Formula & Space group & Case & Functional & Remark & Result \\
\hline
GeSi5 & #9 & P-on-Si substitution (site 3 of 5), site fraction 1/60 & DFT-LDA & doubtful: it includes the strain energy of another functional's geometry & substitution energy 0.10 eV \\
Cd3Hg2Zn2S7 & #160 & P-on-S substitution (next to 3 Cd and 1 Hg), doped with 14.3% phosphorus & DFT (PBEsol) & doubtful & net spin magnetization integrated over the cell 0.102 μB; maximum site-projected spin moment 0.050 μB \\
SiWO5 & #15 & vanadium-on-Si substitution, site fraction 1/4 & rev-vdW-DF2+U & - & net spin magnetization integrated over the cell 1 μB; maximum site-projected spin moment 0.573 μB \\
CaPdPtGe2 & #67 & - & SOGGA11 & - & density of states within about 0.4 eV of the Fermi energy 0.474 states/eV per atom \\
ZrCl2I2 & P2/c & S substituting for Cl, 1 in 12 & r2SCAN+D3(BJ) & - & a-axis lattice constant 6.392 Å; length of lattice vector b 8.977 Å; lattice parameter c 6.258 Å; average of the 2 shortest interatomic distances from the doping site 2.418 Å; lattice volume change on a per-atom basis 0.083 % \\
Y6Al2N & #225 & neutral vacancy on the Al sublattice, 36-atom supercell, referenced to the pure elements & hybrid DFT (HSE06) & doubtful: it includes the strain energy of another functional's geometry & defect formation energy 3.30 eV \\
MnAu3 & #69 & neutral Mn antisite on the Au site (site 3 of 3), supercell of 32 atoms & DFT (r2SCAN) & - & density of states within about 0.4 eV of the Fermi energy 0.321 states/eV per atom; spin polarisation near the Fermi level -8.94 %; net spin magnetization integrated over the cell 4.173 μB; maximum site-projected spin moment 4.427 μB \\
CsLaTe2 & #194 & Bi-on-Te substitution, doped with 25% bismuth & DFT (r2SCAN) & - & a-axis lattice constant 4.687 Å; lattice parameter c 18.54 Å; average of the 3 shortest interatomic distances from the doping site 3.430 Å; lattice volume change on a per-atom basis 0.566 % \\
FeNi4 & - & (100) film, approx. thickness: 7 Å, orientation: {211} (parent cubic basis), substitution: Pt for outermost Ni & DFT (r2SCAN) & - & electron work function 5.18 eV \\
Ag2In & #189 & Cd-on-In substitution (site 1 of 2), doped with 16.7% cadmium & hybrid DFT (HSE06) & doubtful: the k-mesh, or the interpolation on it, may be too coarse & density of states within about 0.4 eV of the Fermi energy 0.198 states/eV per atom \\
stannite-type Cu2HgSnSe4 & - & Ta-on-Sn substitution, site fraction 1/4 & rMS-RPBEl & doubtful & net spin magnetization integrated over the cell 0.479 μB; maximum site-projected spin moment 0.219 μB \\
LaYIrGa & - & (010) film, about 10 Å thick (on the ordered crystal's own axes), with Al for the outermost Ga & HISS+SOC & - & electron work function 2.91 eV \\
Pt5In & #12 & - & r2SCAN+SOC & - & density of states within about 0.2 eV of the Fermi energy 0.812 states/eV per atom \\
ScOBr & - & neutral vacancy on the Br sublattice in a sheet, supercell of 24 atoms & DFT-LDA & doubtful & valence band maximum below the vacuum level 4.35 eV \\
Mg4Pt2GaGe & - & (11-20) film, thickness: approx. 11 Å, indexing: ordered cell, substitution: Cd for outermost Mg & WC & doubtful & density of states within about 0.2 eV of the Fermi energy 0.374 states/eV per atom \\
TiSnPtS6 & #8 & sheet, 1-layer & r2SCAN+rVV10 & - & theoretical energy gap 1.11 eV \\